PtNi3Fe2 (space group P4/mmm, No. 123) by hybrid DFT (HSE06) (remark: doubtful: it relaxed to a cell whose proportions differ from the given one's by over 8%) → DOS within ~0.2 eV of E_F 0.336 states/eV per atom, spin polarization near the Fermi level -36.53 %, maximum local spin moment 3.450 μ_B
Pd2Ta3 (space group I4/mmm, No. 139) by BEEF-vdW → DOS within ~0.2 eV of E_F 0.710 states/eV per atom